First-principles data

[transition-state theory on optB88-vdW//r²SCAN+rVV10] TiN(111), with a full layer of O in the places of the next N, and H on one O in three, (1,3-cyclohexadiene)(p-cymene)ruthenium adsorbed, 0.93 nm² cell, gas at 10 Pa (remark: not checked against measurements; crowded by its periodic images): log10 θeq of the intact molecule at 250 °C, neglecting reactions = -0.8
[rev-vdW-DF2//r²SCAN+rVV10] amorphous HfO2 film surface with an areal OH density of 6.7/nm², reaction O-H* + Y(MeCp)3 → O-Y(MeCp)2* + MeCpH (Y(MeCp)3 = tris(methylcyclopentadienyl)yttrium) at a full inhibitor layer of butanethiol (bound by BuSH + OH* → C4H9S* + H2O; 3.3 per nm²), less one molecule per cell,, slab cell with a surface area of 1.19 nm² (remark: not checked against measurements; an unconfirmed saddle; one patch of a glass that a learned potential made): TS energy relative to separated reactants = -0.42 eV, ΔE‡ (from the adsorbed state) = 0.78 eV, change in transition-state energy due to the inhibitor (inhibited − uninhibited, most favorable site on each) = 0.39 eV
[r²SCAN+rVV10] methylated a-SiO2 (SiOCH model) with 2.8 Si-CH3 and 1.4 OH per nm², reaction Si(NCO)4 → SiC4N4O4(CH3)* (in which the surface's Si-C bond parts, with what it took from the surface in brackets), slab cell with a surface area of 1.45 nm² (remark: this method missed its lab check on barriers; one patch of a glass that a learned potential made; the slab may have a lower form): ΔE‡ (from the adsorbed state) = 2.81 eV, TS energy relative to separated reactants = 1.88 eV